Calculated properties

* ordered Ge0.8Si0.2 [C2/m], Al(Ge) center (site 2 of 4), 1 in 24: rev-vdW-DF2 (remark: doubtful) substitutional energy 0.05 eV
* α-CuInSe2, Hg(In) center, 1 in 8: r2SCAN substitutional energy 1.25 eV
* WMoSe4 [P-3m1], Nb substituting for W, 1 in 6: rev-vdW-DF2 substitutional energy -0.89 eV
* cubic GaN, Ge(Ga) center, 1 in 27: PBE (remark: doubtful) substitutional energy 1.74 eV
* In2TeSe [P1], As substituting for Se (site 3 of 4), 1 in 8: optB86b-vdW (remark: doubtful: it includes the strain energy of another functional's geometry) substitutional energy 1.40 eV
* ordered Ta0.375Nb0.625N [Pm], Bi(Nb) center (site 1 of 5), 1 in 10: optB88-vdW (remark: doubtful: it includes the strain energy of another functional's geometry) substitutional energy 6.17 eV
* stannite Cu2ZnSnSe4, tin-site vanadium, 1 in 4: vdW-DF-cx (remark: doubtful: it includes the strain energy of another functional's geometry) substitutional energy -0.09 eV
* Sn2SiGe3 [P3m1], Bi(Sn) center (next to 3 Ge and 1 Sn), 1 in 12: RPBE (remark: doubtful: it includes the strain energy of another functional's geometry) substitutional energy 0.69 eV